DFT results

compound	case	theory	remark	result
anatase TiO2(001) hydroxylated to 4.7 terminal OH groups/nm²	surface Ti atom (bonded to 5 O, and to N of the adsorbate; 1.5 Å below the adsorbate-free surface's top heavy atom; one of 2 alike) beside the adsorbed product of the step O-H* + Zr(NMe2)4 → O-Zr(NMe2)3* + HNMe2, adsorbate coverage of 0.78 per nm²	r²SCAN on r²SCAN+rVV10 geometries	the real surface's full reconstruction is left out; the product may have lower forms	ground-state QTAIM charge of Ti 2.30 e; highest minus lowest initial-state Ti 2p3/2 core-level shift (CLS) among like atoms 0.24 eV
C54-type TiSi2(001), clean and reconstructed, after S adsorption at 15.3 nm⁻²	removal of one surface atom as Ti(g), cell area 1.57 nm²	rev-vdW-DF2//r²SCAN+rVV10	not checked against measurements; a rebuilt layer, which a real surface needn't reach; an upper bound	minimum removal energy over the sites sampled, any ligands coming from the surface 7.85 eV
cassiterite (tin dioxide)	copper on the tin site (Cu(Sn)), charge 0, spin 3/2, about C2v symmetry, nucleus: Sn with 6 O at 2.02 to 2.22 Å, 3.92 Å from the atom with the most spin, mean of 2 alike	r²SCAN on HSE06 geometries	the ground state is unsure	spin density integrated over the atom's Voronoi cell -0.006 electrons
a-InGaZnO4 cooled at a rate of 3 × 10¹² K/s	Ga atom (bonded to 6 O; 3.77 Å from the defect) at interstitial H (charge -1; as H on metal; nearest metals In at 1.8 Å, Zn at 2.5 Å, Ga at 2.9 Å, In at 3.1 Å and Ga at 3.1 Å)	HSE06 on r²SCAN geometries	such values missed their lab check; a learned potential made the glass; usually not the lowest form at this charge; includes a lasting rearrangement of the glass	quadrupole interaction constant C_Q of the ⁷¹Ga nucleus 10.8 MHz